{"formula": "8-formula-unit cell of brookite TiO2 with 2 Te substituted for Ti", "case": "a single unstressed quasi-random cell", "xc": "PBEsol", "remark": "the same calculation in r2SCAN+rVV10 missed its lab check; these methods wrongly put other TiO2 phases below rutile; the brookite cell's phonons weren't tested", "energy relative to the rutile phase [meV per formula unit]": -36.9}
{"formula": "reactant complex of the gas-phase abstraction Al(N(CH3)2)3 + OH → Al(CH3NCH2)(N(CH3)2)2 + H2O", "case": "doublet spin state", "xc": "ωB97X-D3(BJ)", "C-H distance (bond that the reaction breaks) [Å]": 1.10, "C-H Mayer bond order (bond that the reaction breaks)": 0.95, "O-H distance (bond that the reaction forms) [Å]": 2.59, "O-H Mayer bond order (bond that the reaction forms)": 0.00}
{"formula": "amorphous InGaZnO4", "case": "Zn atom (bonded to 4 O; 2.80 Å from the defect) at an O vacancy holding two H (charge +2; as one H on metal and a hydroxyl; the missing O was bonded to 3 In and 1 Zn; nearest metals Zn at 1.7 Å, In at 2.2 Å, In at 2.3 Å, In at 2.5 Å and Zn at 3.0 Å)", "xc": "r2SCAN", "remark": "not checked against measurements; a learned potential made the glass; without the cell's charged background, about 0.2 eV higher per unit of positive charge; with the core hole its sign may differ", "initial-state Zn 1s binding-energy shift (relative to its element's mean in the defect-free film) [eV]": -0.23, "initial-state Zn 1s binding-energy shift (relative to the same atom without the defect) [eV]": 0.06}
{"formula": "W", "sg": "Im-3m, no. 229", "case": "substitutional Bi", "xc": "r2SCAN + defect scattering theory", "remark": "spin-orbit coupling would change it", "residual resistivity in the dilute limit [μΩ cm per at.%]": 9.91}
{"formula": "Si-C cleavage by HF2⁻(aq) in Si(OH)3-CH2CH2SiH3 (cluster model for SiC or SiCO)", "case": "adduct-free direct pathway, 1 M etchant, 3 added explicit waters", "xc": "r2SCAN-D4/SMD//B3LYP-D4", "remark": "this method missed its lab check", "Gibbs energy of the reactant complex relative to the separated reactants (25 °C) [kJ/mol]": 0.1, "Gibbs energy of the transition state relative to the separated reactants (Si-F forms, Si-C breaks and H transfer, 25 °C) [kJ/mol]": 143.0, "Gibbs energy of the product complex relative to the separated reactants (25 °C) [kJ/mol]": -107.1}
{"formula": "alpha-quartz SiO2", "case": "complex formed by an interstitial F atom and an interstitial H atom, total magnetization (μB): 1 for q = -1, 0 for q = -2", "xc": "HSE06", "remark": "one charge is never the lowest (negative U); the pair isn't bound at some charges; such barriers missed their lab check, and real ones can be far lower", "classical capture barrier from the configuration-coordinate curves (electron capture at charge -1) [eV]": 0.00, "Marcus capture barrier (electron capture at charge -1) [eV]": 0.01, "Marcus capture barrier (hole capture at charge -2) [eV]": 1.05}
{"formula": "(110) surface of silicon with every outermost atom terminated by a single hydrogen atom", "case": "etch step (*Si)(*SiH)SiF2 + HF(g) + NH3(g) → (*Si)SiF3 + *SiH2 + NH3(g) (HF breaking the Si-Si chain bond, with NH3 as the proton's relay; once the site has reacted with 1 HF), 1.25 nm² surface cell", "xc": "rev-vdW-DF2//r2SCAN+rVV10", "remark": "not checked against measurements", "co-adsorption energy of both molecules before reaction (negative if bound) [eV]": -0.96, "reaction energy (from the separated reactants to the separated products) [eV]": -0.72, "reaction energy (from the separated reactants to the adsorbed products, before desorption) [eV]": -0.92, "desorption energy of the gaseous product [eV]": 0.20}
{"formula": "β-PbLi", "sg": "Pm-3m, no. 221", "case": "r2SCAN-relaxed structure", "xc": "r2SCAN + spin-orbit coupling + Boltzmann transport with a constant relaxation time", "remark": "the same calculation in r2SCAN missed its lab check on Hall coefficients for a constant mean free path; the lattice has imaginary phonons at 295 K in one or more functionals", "ordinary weak-field Hall coefficient at 295 K (negative if electron-like) [×10⁻¹⁰ m³/C]": -0.570}
{"formula": "non-crystalline Ta2O5", "case": "reaction Ta-O + H2O → Ta-OH + H-O of one molecule with one Ta-O bond, for one 1.92 Å Ta–O bond selected for low product energy, attacked Ta coordinated by 6 O, leaving O by 2 Ta, Ta–O–Ta angle 143°", "xc": "r2SCAN on r2SCAN+rVV10 geometries", "remark": "the same calculation in r2SCAN+rVV10 missed its lab check on reaction energies; a learned potential made the glass; other bonds change too; the search is unsure in glasses with a metal; the attacked bond doesn't fully break", "reaction energy (from the free gas and the empty glass, negative if favourable) [eV]": -1.09}
{"formula": "amorphous In-Zn-O with In:Zn = 1:3", "case": "In atom (bonded to 4 O; to 6 O without the defect; 2.65 Å from the defect) at an O vacancy (charge +2; the missing O was bonded to 2 In and 2 Zn; nearest metals In at 2.1 Å, Zn at 2.6 Å, Zn at 2.6 Å, In at 2.7 Å and Zn at 3.2 Å)", "xc": "HSE06 on r2SCAN geometries", "remark": "such values missed their lab check, which had only other elements; a learned potential made the glass; includes a lasting rearrangement of the glass", "quadrupole coupling C_Q of ¹¹⁵In [MHz]": 142}
{"formula": "otherwise clean GaAs(110)", "case": "reaction Ga(CH3)2* → GaCH3* + CH3* (decomposition of an adsorbed fragment; the group's CH3 moves to a surface Ga atom that is bonded to its site, and its Ga atom bonds to a surface As atom that is two bonds from its site) at two bonded surface atoms (Ga-CH3 and As-Ga(CH3)2), 1.35 nm² cell", "xc": "r2SCAN+rVV10", "C-Ga distance at the transition state (a bond that the reaction forms) [Å]": 2.18, "Ga-As distance at the transition state (a bond that the reaction forms) [Å]": 2.58, "Ga-C distance at the transition state (a bond that the reaction breaks) [Å]": 2.30, "lower bound on the transition state's imaginary frequency [cm-1]": 118}
{"formula": "thermal ALD of RuSi on Ru/Si-terminated CsCl-type RuSi(110) from Ru(CO)5, then Si2H6", "case": "doses: 10 Pa for 2 s then 100 Pa for 10 s, with 5 s purges", "xc": "a mean-field microkinetic model on optB88-vdW//rev-vdW-DF2 (worse than guessing on published processes)", "remark": "this model missed its lab check; growth from the precursor alone may be false; the model has no sink for the precursor's carbon, so any that stays limits growth; unlimited, CVD-like growth from an endless supply of gas, off the film's composition", "net Ru growth per cycle (300 °C) [atoms/nm²]": 31000, "net Si growth per cycle (300 °C) [atoms/nm²]": 47000}
{"formula": "β-Ga2O3", "sg": "C2/m, no. 12", "case": "C dopant on an O site, at the O site with 3 Ga neighbors (average distance 1.91 Å), spin moment 1 μB in the +3 charge state and 0 μB in the +2 charge state, with the +3 charge state in a metastable structure", "xc": "DD-r2SCAN", "remark": "it has rearranged away from the named sites; one charge is never the lowest (negative U)", "mass-weighted displacement ΔQ between the charge states (+3/+2) [amu^½ Å]": 2.94, "largest displacement of an atom between the charge states (+3/+2) [Å]": 0.18}
{"formula": "β-phase Si3N4 (0001) surface with areal densities of 6.0 NH2/nm² and 6.0 NH/nm²", "case": "band of the bend of NH bonded to two Si (mixed with the Si-N stretch of NH2 bonded to Si; the 3rd highest in wavenumber of 4 such; one mode per cell) at the reacting site after the step N-HfCl3* + NH3 → N-HfCl2(NH2)* + HCl (earlier: HfCl4 binds at N-H and loses Cl as HCl), cell area 1.5 nm²", "xc": "r2SCAN+rVV10", "remark": "the product may have lower forms", "share of the named motion in the band [%]": 25}
{"formula": "H3PO4-assisted hydrolysis of the Si–O bond in the SiO2 cluster model SiF3-OSi(OH)3 in aqueous solution", "case": "3 additional explicit H₂O, etchant at 1 mol L⁻¹, associative reaction path", "xc": "LC-ωPBE-D3(BJ)/SMD//B3LYP-D4", "remark": "this method missed its lab check", "Gibbs energy of the product complex relative to the separated reactants (25 °C) [kJ/mol]": 20.3}
{"formula": "adlayer of NH3 on the Si-terminated (011) surface of MnP-type RhSi (lattice parameters b < a < c)", "case": "surface cell area 1.58 nm²", "xc": "harmonic free energies on optB88-vdW//rev-vdW-DF2", "remark": "not checked against measurements; rough, and ignores reactions", "equilibrium coverage (200 °C, under 10 Pa of NH3) [per nm²]": 0.0, "equilibrium coverage (300 °C, under 10 Pa of NH3) [per nm²]": 0.0, "equilibrium coverage (400 °C, under 10 Pa of NH3) [per nm²]": 0.0}